Calculated properties

With DFT (PBEsol), we obtain for rubidium beryllium fluoride (RbBe$_{2}$F$_{5}$) (space group C2, No. 5) an energy of formation of -3.2 eV per atom.
With r2SCAN meta-GGA, we obtain for a (100)-oriented surface of calcium yttrium silver sulfide (CaYAgS$_{3}$) (space group P2$_{1}$/m, No. 11) (7.3 Å thick) an ionization potential of 5.1 eV.
With DFT-LDA, we obtain for ZnCd3Hg2S6 (space group P1) (remark: doubtful: it includes the strain energy of another functional's geometry) an energy of formation of -0.6 eV per atom.
Calculations on intermetallic Fe$_{4}$Rh$_{5}$Cu (space group P4/mmm, No. 123) with r2SCAN+rVV10 (remark: doubtful: it includes the strain energy of another functional's geometry) yield an energy of formation of -0.2 eV per atom.